Li3CeY2Te6 (space group C2/m)
functional: r2SCAN+rVV10
formation energy relative to the convex hull: 7 meV per atom
atomisation energy per atom: 4.27 eV/atom
mass per unit volume: 5.23 g/cm³
formation enthalpy with spin-orbit coupling: -1.516 eV/atom